First-principles data

Formula	Symmetry	System	Method	Remark	Result
InGaZnO$_{4}$ in the amorphous state	-	Zn atom (bonded to 4 O at 1.89 to 2.12 Å), pristine, quenched model 4	HSE06 on r2SCAN geometries	such values missed their lab check; a learned potential made the glass	⁶⁷Zn NMR quadrupolar coupling parameter C_Q -31.9 MHz
brookite TiO$_{2}$ with 1 Pb substituting for Ti and 1 O vacancy per 8 formula units	-	stress-free P1 structure, lowest-energy arrangement identified	r2SCAN+rVV10	not checked against measurements; the brookite cell is partly reconstructed; the brookite cell's phonons weren't tested	mean bond distance around Pb 2.439 Å; ECN of Pb 4.9; mean bond distance around Ti 1.904 Å; ECN of Ti 4.9
amorphous SiO$_{2}$ with 4.1 OH/nm²	-	MoOCl4 adsorbed on a full inhibitor layer of acetic acid (bound by AcOH + OH* → C2H3O2* + H2O; 3.4 per nm²), less one molecule per cell,, in-plane cell area 1.45 nm²	transition-state theory on rev-vdW-DF2//r2SCAN+rVV10	not checked against measurements; one patch of a glass that a learned potential made; the slab has a lower form; with estimated vibrations	activation energy of non-dissociative desorption at 400 °C (Arrhenius) 0.80 eV; log10 of the rate constant for non-dissociative desorption in s⁻¹ at 250 °C 9.7; log10 of the rate constant for non-dissociative desorption in s⁻¹ at 400 °C 11.5; log10 of the rate constant for non-dissociative desorption in s⁻¹ at 550 °C 12.5
Hf$_{0.5}$Zr$_{0.5}$O$_{2}$:Er (Pca2₁, 12.5% cation-site substitution, 3.12% of O sites vacant for charge balance)	-	stress-free, Hf$_{14}$Zr$_{14}$Er$_{4}$O$_{62}$ SQS supercell, one configuration	DFT (r2SCAN)	not checked against measurements	lattice parameter a 5.270 Å; lattice parameter b 5.087 Å; unit-cell edge c 5.136 Å
the reaction Co(CO)2(NO)* → Co(CO)(NO)* + CO* on Al/Co-terminated CoAl(110)	-	-	rev-vdW-DF2	-	Co-C bond length in the transition state (breaking bond) 2.88 Å; ν$_{imag}$ of the transition state (magnitude, slab frozen) 44 cm^-1; Bader charge on the adsorbate in the transition state (net) -1.23 e; ZPE difference between transition state and initial state -0.01 eV
β-silicon nitride	-	Al substitutional on Si neighboring a C substitutional on N, charge +1, spin 1/2, on the N site with 3 Si at a mean 1.73 Å, about C1 symmetry, nucleus: Si with 3 N at 1.71 to 1.73 Å and 1 C at 1.93 Å, 1.93 Å from the atom with the most spin, the lower in isotropic coupling's size of 2 such	PBEsol on HSE06 geometries	the isotropic part lacks core polarization	²⁹Si isotropic hyperfine coupling constant 4.00 MHz; axial component b of the ²⁹Si hyperfine tensor (A∥ = a + 2b) -2.04 MHz
hydroxylated m-HfO$_{2}$($\bar{1}$11) with terminal and bridging OH coverages of 2.3 and 2.3 nm⁻²	-	C atom (bonded to O and 2 C, and to O of the surface) of intact adsorbed acetone, areal coverage of 0.76 per square nanometer	r2SCAN+rVV10	a bond of the surface opens	interatomic distance between bonded C and O atoms 1.36 Å; d_C-C 1.52 Å; length of the C-O bond to the substrate 1.53 Å; height h above the top non-H atom of the adsorbate-free slab 1.0 Å
the reaction AlH2(iPr-amd)* → AlH2* + iPr-amd* on Cu(111)	-	iPr-amd: N,N'-diisopropylacetamidinate	harmonic transition-state theory on optB88-vdW//rev-vdW-DF2	the same calculation in rev-vdW-DF2 missed its lab check on barriers; only an estimate, as no saddle converged	200 °C forward rate constant, log10(k/s⁻¹) -9.3; 300 °C forward rate constant, log10(k/s⁻¹) -5.8; 400 °C forward rate constant, log10(k/s⁻¹) -3.3; log10 k$_{b}$ (s⁻¹ per site, unit coverages) at 300 °C 6.1; common logarithm of the reaction probability per molecule striking the surface from the gas at 300 °C -8.4
amorphous SiOCN network in which 11% of the atoms are hydrogen (simulation cell Si$_{40}$O$_{40}$N$_{18}$C$_{10}$H$_{14}$)	-	one H2O molecule	transition-state theory on rev-vdW-DF2 on r2SCAN+rVV10 geometries	not checked against measurements; the glass is a bond-switching model; for the intact gas, which may also react with the glass; uncertain by an order of magnitude or more; a real film may be far more permeable; in some cells the top is approximate, as no saddle converged	log10 permeability in mol/(m s Pa) at 200 °C (dilute-gas limit, median of 5 cells) -17.9; log10 permeability in mol/(m s Pa) at 400 °C (dilute-gas limit, median of 5 cells) -17.0
gas-phase dissociative electron attachment e⁻ + Fe(CO)4(SMe2) → Fe(CO)3(SMe2)⁻ + CO	-	-	B2GP-PLYP-D3(BJ)//ωB97X-D3(BJ)	not checked against measurements; the double hybrid and the other functionals disagree; spin-contaminated	thermochemical threshold E$_{th}$(0 K) 2.26 eV
clean (0001) facet of Ru	-	RuO4 adsorbed on a full inhibitor layer of C6H6 (bound by C6H6 → C6H6*; 2.5 per nm²), 1.57 nm² supercell, gas pressure 10 Pa	transition-state theory on optB88-vdW//r2SCAN+rVV10	not checked against measurements; with estimated vibrations	log10(equilibrium coverage) of the molecularly adsorbed species at 250 °C, as a fraction of sites and with reactions neglected 0.0
atomic H adsorbed on bare 4H-SiC(11-20)	-	surface concentration 0.93E14 cm-2	ωB97M-V//r2SCAN+rVV10	the same calculation in r2SCAN+rVV10 missed its lab check	ΔE$_{ads}$ (negative means binding) -2.89 eV; binding energy relative to ½ H$_{2}$ (negative = more stable than ½ H$_{2}$) -0.54 eV
the aqueous cleavage of the Ti-O bond of Ti(OH)3-OTi(OH)3 (a cluster model of TiO2) by HO2⁻ (keeping its O-O bond)	-	3 further explicit waters, etchant at 1 mol/L, a path on which the metal first binds the new group	ωB97M-V/SMD//B3LYP-D4	this method missed its lab check; includes the metal's uptake of water; the metal may hold too few waters; forms with a further bridge, which can be much lower, were left out	free energy of intermediate 3 with respect to the isolated reactants at 25 °C (bond not yet cleaved, metal bearing a new group other than water) -70.6 kJ mol⁻¹; G$_{rel}$ of the 4th TS (H transfer, 25 °C, zero at separated reactants) -31.4 kJ mol⁻¹; Gibbs energy of the fourth intermediate relative to the separated reactants (with the bond whole and a new group other than water on the metal, 25 °C) -55.0 kJ/mol; Gibbs free energy of the fifth transition state (Ti–O bond cleavage) relative to the separated reactants at 25 °C -24.4 kJ mol⁻¹; free energy of the product complex with respect to the isolated reactants at 25 °C -43.8 kJ mol⁻¹
diamond cubic Si	Fd-3m	Sn on Si's site next to interstitial C, charge +1, spin 1/2, about Cs symmetry, nucleus: Si with 1 C at 1.78 Å and 3 Si at 2.31 to 2.65 Å, 1.78 Å from the atom with the most spin	hybrid DFT (HSE06)	sensitive to the k-mesh; rough, as it's sensitive to the k-mesh; the isotropic part lacks core polarization	²⁹Si A-tensor principal component of least magnitude 37.0 MHz; median-magnitude eigenvalue of A(²⁹Si) 39.7 MHz; ²⁹Si principal hyperfine coupling constant of largest magnitude 39.8 MHz
amorphous multicomponent oxide with In, Ga and Zn cations in a mole ratio of 1:1:2	-	O atom (neighbours Ga at 1.92 Å (which has 4 O), Zn at 1.99 Å (4 O), Zn at 2.06 Å (4 O), In at 2.28 Å (6 O); 2.36 Å from the defect) at an O vacancy holding one H (charge +1; as H on metal; the missing O was bonded to 2 Ga and 1 Zn; nearest metals Ga at 1.7 Å, Ga at 1.9 Å, Zn at 2.0 Å, In at 3.2 Å and Zn at 3.4 Å)	LAK on r2SCAN geometries	such values missed their lab check; a learned potential made the glass	electric quadrupole coupling constant C_Q of the O-17 nucleus 2.18 MHz; EFG asymmetry parameter η 0.31
Al(dmap) adsorbed on Al/Ni-terminated NiAl(110)	-	dmap: 1-dimethylamino-2-propoxide	rev-vdW-DF2	-	largest C-N bond length inside the adsorbate 1.49 Å
reaction PtSi(s) + Pt(CH3)2(cod)(g) → Pt2Si(s) + 11/2 C(s) + 9/2 CH4(g)	-	cod: 1,5-cyclooctadiene	optB88-vdW//rev-vdW-DF2	this method missed its lab check, putting depositions too far uphill	electronic energy of reaction -5.32 eV; Gibbs reaction energy at 200 °C, all gases at 1 bar each -7.75 eV; Gibbs reaction energy at 300 °C, all gases at 1 bar each -8.21 eV; Gibbs reaction energy at 400 °C, all gases at 1 bar each -8.64 eV
gaseous MgBr(NH2)	-	name: amidobromomagnesium	r2SCAN-D4//ωB97X-D3(BJ)	not checked against measurements	vertical IP 8.84 eV; IP_ad 8.71 eV; vertical EA 0.28 eV; electron affinity E(optimized neutral) − E(optimized anion) 0.79 eV; vertical electron detachment energy of the anion 1.48 eV
the gas-phase ion-pair formation e⁻ + Mo(cod)(CO)3 → Mo(CO)3⁻ + cod⁺ + e⁻	-	cod: 1,5-cyclooctadiene	PBE0-D3(BJ)//ωB97X-D3(BJ)	not checked against measurements	thermochemical threshold E$_{th}$(0 K) 9.41 eV
the gas-phase dissociation C2F5I → CF2I + CF3	-	parent molecule: pentafluoroiodoethane	B2GP-PLYP-D3(BJ)//ωB97X-D3(BJ)	not checked against measurements	ΔE$_{diss}$(0 K) 3.74 eV
bare β-Ga2O3(010)	-	ligand transfer O* + NbF5 → O-NbF4* + F*, which hands F to a top Ga atom (originally bonded to 3 O), 1.37 nm² cell	HSE06-D3(BJ)//r2SCAN+rVV10	not checked against measurements; other bonds change too; the surface is metastable, as it has a lower form	energy of reaction at the most stable site found, referenced to the separated reactants -4.75 eV
Ti(cyclo[CCHCHCHCH])(CH3)2Cp adsorbed on N/Ti-terminated TiN(100)	-	-	rev-vdW-DF2	-	net charge of the adsorbed species by Bader analysis -1.03 e; change in work function due to adsorption of one adsorbate per 1.34 nm² 0.47 eV; upper end of the adsorbate's harmonic vibrational spectrum 3172 cm^-1
the reaction Ir(cod)(Cp)* → Ir(Cp)* + cod* on Ir(111)	-	cod: 1,5-cyclooctadiene	harmonic transition-state theory on optB88-vdW//rev-vdW-DF2	the same calculation in rev-vdW-DF2 missed its lab check on barriers; DFT didn't follow the whole path	200 °C forward rate constant, log10(k/s⁻¹) -4.2; 300 °C forward rate constant, log10(k/s⁻¹) -1.1; 400 °C forward rate constant, log10(k/s⁻¹) 1.2; log10 k$_{b}$ (s⁻¹ per site, unit coverages) at 300 °C -18.8; common logarithm of the reaction probability per molecule striking the surface from the gas at 300 °C -7.7
Mo replacing one Se atom in an isolated Janus MoSSe monolayer of 2H type	-	-	r2SCAN+rVV10	-	q at E$_{F}$ = E$_{VBM}$ + E$_{g}$/2 0.00 e